Calculated properties

| Formula | Space group | System | Functional | Result |
|---|---|---|---|---|
| Zn$_{2}$PbMgSe$_{2}$S$_{2}$ | Cm, monoclinic | - | PET-OMat-S+D3(BJ) (machine-learned potential) | polycrystalline shear modulus in the Voigt-Reuss-Hill approximation 13.70 GPa; Hill Young's modulus E$_{H}$ 37.78 GPa; ν (Hill average) 0.379; polycrystalline longitudinal sound velocity 3.626 km/s; polycrystalline shear wave velocity 1.602 km/s; elastic Debye temperature θ$_{D}$ 190.1 K |
| BaCo3Ni2 | P6/mmm | - | PET-OMat-S (machine-learned potential) | polycrystalline shear modulus in the Voigt-Reuss-Hill approximation 18.35 GPa; Hill Young's modulus E$_{H}$ 51.23 GPa; elastic modulus C$_{11}$ 91.04 GPa; elastic modulus C$_{12}$ 78.25 GPa; elastic modulus C$_{13}$ 64.38 GPa; elastic modulus C$_{33}$ 149.2 GPa |
| Zr3PtNiZnAl3 | P-6 | - | MACE-MPA-0 (machine-learned potential) | polycrystalline shear modulus in the Voigt-Reuss-Hill approximation 51.97 GPa; Hill Young's modulus E$_{H}$ 137.0 GPa; elastic modulus C$_{11}$ 180.6 GPa; elastic modulus C$_{12}$ 82.20 GPa; elastic modulus C$_{13}$ 109.7 GPa; elastic modulus C$_{33}$ 168.3 GPa |
| OsLu$_{2}$LiO$_{6}$ | P2$_{1}$/c, monoclinic | - | SevenNet-0 (machine-learned potential) | polycrystalline shear modulus in the Voigt-Reuss-Hill approximation 42.29 GPa; Hill Young's modulus E$_{H}$ 110.4 GPa; ν (Hill average) 0.305; polycrystalline longitudinal sound velocity 3.999 km/s; polycrystalline shear wave velocity 2.118 km/s; elastic Debye temperature θ$_{D}$ 313.8 K |
| PbSn2HgSe4 | Imma | Imma order with 62% unlike pairs | PET-OMat-S (machine-learned potential) | polycrystalline shear modulus in the Voigt-Reuss-Hill approximation 14.93 GPa; Hill Young's modulus E$_{H}$ 40.60 GPa; highest Γ-point phonon frequency of the simulation cell 158.1 cm⁻¹; energy relative to the P2/m ordering 2.383 meV atom⁻¹; ν (Hill average) 0.359; polycrystalline longitudinal sound velocity 3.071 km/s |
| NbFePd4 | Cmmm | - | MACE-MPA-0 (machine-learned potential) | polycrystalline shear modulus in the Voigt-Reuss-Hill approximation 68.72 GPa; Hill Young's modulus E$_{H}$ 180.2 GPa; ν (Hill average) 0.311; polycrystalline longitudinal sound velocity 4.888 km/s; polycrystalline shear wave velocity 2.558 km/s; elastic Debye temperature θ$_{D}$ 344.4 K |
| CuSc$_{2}$Hf | P4/mmm, tetragonal | - | PET-OMat-S (machine-learned potential) | polycrystalline shear modulus in the Voigt-Reuss-Hill approximation 37.80 GPa; Hill Young's modulus E$_{H}$ 97.62 GPa; elastic modulus C$_{11}$ 125.8 GPa; elastic modulus C$_{12}$ 54.25 GPa; elastic modulus C$_{13}$ 59.09 GPa; elastic modulus C$_{33}$ 106.1 GPa |
| W$_{7}$Ge | I4/mmm, tetragonal | - | PET-OMat-S (machine-learned potential) | polycrystalline shear modulus in the Voigt-Reuss-Hill approximation 95.37 GPa; Hill Young's modulus E$_{H}$ 255.9 GPa; elastic modulus C$_{11}$ 412.1 GPa; elastic modulus C$_{12}$ 178.2 GPa; elastic modulus C$_{13}$ 217.0 GPa; elastic modulus C$_{33}$ 377.1 GPa |
| Sc$_{2}$TlRbSe$_{4}$ | P$\bar{6}$m2, hexagonal | - | SevenNet-0 (machine-learned potential) | polycrystalline shear modulus in the Voigt-Reuss-Hill approximation 18.10 GPa; Hill Young's modulus E$_{H}$ 47.08 GPa; elastic modulus C$_{11}$ 62.97 GPa; elastic modulus C$_{12}$ 25.95 GPa; elastic modulus C$_{13}$ 26.39 GPa; elastic modulus C$_{33}$ 70.46 GPa |
| Ta5Mn4Ir | P4/mmm | - | GGA-PBEsol | polycrystalline shear modulus in the Voigt-Reuss-Hill approximation 100.8 GPa; Hill Young's modulus E$_{H}$ 268.3 GPa; elastic modulus C$_{11}$ 464.6 GPa; elastic modulus C$_{12}$ 133.3 GPa; elastic modulus C$_{13}$ 197.0 GPa; elastic modulus C$_{33}$ 395.4 GPa |
| W$_{4}$V$_{2}$C$_{3}$N$_{3}$ | P3m1, trigonal | - | PET-OMat-S (machine-learned potential) | polycrystalline shear modulus in the Voigt-Reuss-Hill approximation 207.9 GPa; Hill Young's modulus E$_{H}$ 519.9 GPa; elastic modulus C$_{11}$ 634.6 GPa; elastic modulus C$_{12}$ 192.3 GPa; elastic modulus C$_{13}$ 180.5 GPa; elastic modulus C$_{33}$ 755.1 GPa |
| half-Heusler PbPtHf | - | - | HSE | polycrystalline shear modulus in the Voigt-Reuss-Hill approximation 65.00 GPa; Hill Young's modulus E$_{H}$ 169.5 GPa; elastic modulus C$_{11}$ 217.1 GPa; elastic modulus C$_{12}$ 107.4 GPa; elastic modulus C$_{44}$ 72.78 GPa; ν (Hill average) 0.304 |